Within PET-MAD-S 1.6 (machine-learned potential), Mg4 S2 Se1 Te1 (Pm) is found to have a K_0 of 49 GPa. Within PBE+D3(BJ), RbSnBr3 (rubidium tin bromide) (Pm-3m) is found to have an orientationally averaged effective hole mass (harmonic average) of 0.034 m_e. Within GGA-PBEsol, Ag2 Co1 Sn1 (Pm) is found to have a DOS within ~0.4 eV of E_F of 0.767 states/eV per atom, a spin polarisation near the Fermi level of -54.71 % and a largest single-site spin moment (m_max) of 1.404 μB. Within r²SCAN, a sheet of In2TeSe (two layers, turned 180°, Se over In) (remark: doubtful) is found to have an electron affinity of 4.09 eV.